In-doped wurtzite GaN with In on 8.33% of cation sites, (0001) film, +2% biaxial strain, one Ga44In4N48 SQS
functional: r2SCAN+rVV10
remark: not checked against measurements
stiffened longitudinal acoustic velocity along c: 7.63 km s⁻¹

hexagonal wurtzite AlN with a cation-site Ti fraction of 4.17% and an anion-site C fraction of 4.17%, stress-free, Al46Ti2C2N46 SQS supercell, one configuration
functional: r2SCAN+rVV10
stiffened longitudinal acoustic velocity along c: 10.86 km s⁻¹

wurtzite Al0.67Sc0.33N co-doped with Mg (8.33% of cation sites) and Ti (8.33% of cation sites), stress-free, Al24Sc16Ti4Mg4N48 SQS supercell, one configuration
functional: PBEsol
stiffened longitudinal acoustic velocity along c: 7.60 km s⁻¹

wurtzite AlN alloyed with Sc at 33.3% of cation sites, where Sc-containing and Sc-free basal cation planes alternate, no external stress, supercell composition Al32Sc16N48
functional: LDA
stiffened longitudinal acoustic velocity along c: 8.76 km s⁻¹

wurtzite AlN with Ca on 16.7% of the cation sites and Ti on 16.7% of the cation sites, (0001) film at -2% biaxial strain, one quasi-random Al32Ca8Ti8N48 cell
functional: r2SCAN
remark: not checked against measurements
stiffened longitudinal acoustic velocity along c: 9.28 km s⁻¹

wurtzite AlN co-doped with B (12.5% of cation sites) and Y (12.5% of cation sites), stress-free, Al36B6Y6N48 SQS supercell, one configuration
functional: r2SCAN
stiffened longitudinal acoustic velocity along c: 9.25 km s⁻¹

B-doped wurtzite AlN with B on 8.33% of cation sites, (0001) film, -1% biaxial strain, one Al44B4N48 SQS
functional: r2SCAN+rVV10
remark: not checked against measurements
stiffened longitudinal acoustic velocity along c: 11.43 km s⁻¹

wurtzite Al0.75Sc0.25N with La on 8.33% of the cation sites, (0001) film at +2% biaxial strain, one quasi-random Al32Sc12La4N48 cell
functional: LDA
remark: not checked against measurements
stiffened longitudinal acoustic velocity along c: 8.01 km s⁻¹

wurtzite GaN co-doped with Mg (12.5% of cation sites) and Si (12.5% of cation sites), stress-free, Ga36Mg6Si6N48 SQS supercell, one configuration
functional: HSE06
remark: not checked against measurements
stiffened longitudinal acoustic velocity along c: 8.34 km s⁻¹

wurtzite GaN co-doped with Mg (4.17% of cation sites) and Zr (4.17% of cation sites), stress-free, Ga44Mg2Zr2N48 SQS supercell, one configuration
functional: LDA
remark: not checked against measurements
stiffened longitudinal acoustic velocity along c: 7.84 km s⁻¹

wurtzite AlN co-doped with In (16.7% of cation sites) and Gd (16.7% of cation sites), stress-free, Al32In8Gd8N48 SQS supercell, one configuration
functional: PBEsol
stiffened longitudinal acoustic velocity along c: 7.39 km s⁻¹

wurtzite-phase Al0.67Sc0.33N in which 2.08% vacancies on the cation sublattice are compensated by 2.08% vacancies on the nitrogen sublattice, stress-free, Al31Sc16N47 SQS supercell, one configuration
functional: PBEsol
stiffened longitudinal acoustic velocity along c: 8.07 km s⁻¹